PET-OMat-S (machine-learned potential) gives the (0001) surface of SiGe (R-3m) (12.8 Å film, hydrogen-capped) an E_surf with the bulk solid and H2 molecules as reference states of 0.209 J m⁻².
DFT-LDA gives the (010) surface of SnSi2Ge3 (Imm2) (12.1 Å film, hydrogen-capped) (remark: doubtful: it includes the strain energy of another functional's geometry) an E_surf with the bulk solid and H2 molecules as reference states of 0.099 J m⁻².
DFT-LDA predicts that a (010) slab of SiSn (Amm2) (8.4 Å film, hydrogen-capped) (remark: doubtful: it includes the strain energy of another functional's geometry) has an E_surf with the bulk solid and H2 molecules as reference states of 0.240 J m⁻².
PET-OMat-S (machine-learned potential) predicts that a (10-10) slab of SnGe (P6_3mc) (7.4 Å film, hydrogen-capped) has an E_surf with the bulk solid and H2 molecules as reference states of 0.302 J m⁻².
rSCAN gives a (0001) slab of lonsdaleite Ge (10.1 Å film, hydrogen-capped) (remark: doubtful: it includes the strain energy of another functional's geometry) an E_surf with the bulk solid and H2 molecules as reference states of 0.257 J m⁻².
DFT (PBEsol) gives the (10-10) surface of Ge3Sn (P-3m1) (14.4 Å film, hydrogen-capped) an E_surf with the bulk solid and H2 molecules as reference states of 0.325 J m⁻².
WC predicts that a (110) slab of zinc-blende SnC (8.9 Å film, hydrogen-capped) (remark: doubtful: it includes the strain energy of another functional's geometry) has an E_surf with the bulk solid and H2 molecules as reference states of -0.301 J m⁻².
r2SCAN+D3(BJ) gives a (11-20) slab of 2H-SiC (9.3 Å film, hydrogen-capped) (remark: doubtful: it includes the strain energy of another functional's geometry) an E_surf with the bulk solid and H2 molecules as reference states of 0.163 J m⁻².
DFT (PBE) predicts that a (010) slab of SnSiGe (Cm) (8.4 Å film, hydrogen-capped) has an E_surf with the bulk solid and H2 molecules as reference states of 0.272 J m⁻².
DFT (PBEsol) gives the (111) surface of C (Fd-3m) (12.4 Å film, hydrogen-capped) (remark: doubtful: it includes the strain energy of another functional's geometry) an E_surf with the bulk solid and H2 molecules as reference states of -0.940 J m⁻².
rev-vdW-DF2 predicts that a (110) slab of SnSi2 (Imma) (7.7 Å film, hydrogen-capped) (remark: doubtful: it includes the strain energy of another functional's geometry) has an E_surf with the bulk solid and H2 molecules as reference states of 0.223 J m⁻².
MACE-MPA-0 (machine-learned potential) gives the (11-20) surface of Si3GeSn2 (P3m1) (6.3 Å film, hydrogen-capped) an E_surf with the bulk solid and H2 molecules as reference states of 0.155 J m⁻².
PET-OMAD-S (machine-learned potential) gives a (100) slab of GeSi3 (Fmm2) (9.7 Å film, hydrogen-capped) an E_surf with the bulk solid and H2 molecules as reference states of 0.203 J m⁻².
MACE-MPA-0 (machine-learned potential) predicts that a (001) slab of GeSi2 (C2/m) (22.5 Å film, hydrogen-capped) has an E_surf with the bulk solid and H2 molecules as reference states of 0.223 J m⁻².
PET-OMat-S (machine-learned potential) gives the (11-20) surface of Ge3Si (R3m) (9.9 Å film, hydrogen-capped) an E_surf with the bulk solid and H2 molecules as reference states of 0.203 J m⁻².
DFT (PBE) gives a (110) slab of Sn2GeSi (C2/m) (12.2 Å film, hydrogen-capped) an E_surf with the bulk solid and H2 molecules as reference states of 0.418 J m⁻².
DFT (PBEsol) gives the (11-20) surface of Ge2Sn (P-3m1) (8.4 Å film, hydrogen-capped) an E_surf with the bulk solid and H2 molecules as reference states of 0.373 J m⁻².
DFT (PBEsol) gives the (11-20) surface of SnGe4Si (P3m1) (8.2 Å film, hydrogen-capped) an E_surf with the bulk solid and H2 molecules as reference states of 0.286 J m⁻².
SevenNet-l3i5 (machine-learned potential) gives the (100) surface of Ge5Si (I-4m2) (4.0 Å film, hydrogen-capped) an E_surf with the bulk solid and H2 molecules as reference states of 0.346 J m⁻².
PET-MAD-S 1.6 (machine-learned potential) gives a (010) slab of SnSi3 (Fmm2) (19.3 Å film, hydrogen-capped) an E_surf with the bulk solid and H2 molecules as reference states of 0.385 J m⁻².
r2SCAN meta-GGA gives a (001) slab of diamond cubic Si (8.2 Å film, hydrogen-capped) (remark: doubtful: it includes the strain energy of another functional's geometry) an E_surf with the bulk solid and H2 molecules as reference states of 0.522 J m⁻².
rev-vdW-DF2 gives a (11-20) slab of SnSiGe2 (R3m) (4.2 Å film, hydrogen-capped) (remark: doubtful: it includes the strain energy of another functional's geometry) an E_surf with the bulk solid and H2 molecules as reference states of 0.407 J m⁻².
DFT (PBE) gives a (010) slab of Sn2SiGe3 (Cm) (4.3 Å film, hydrogen-capped) an E_surf with the bulk solid and H2 molecules as reference states of 0.321 J m⁻².
PBE+D3 gives a (10-10) slab of hexagonal diamond Sn (8.0 Å film, hydrogen-capped) (remark: doubtful: it includes the strain energy of another functional's geometry) an E_surf with the bulk solid and H2 molecules as reference states of 0.513 J m⁻².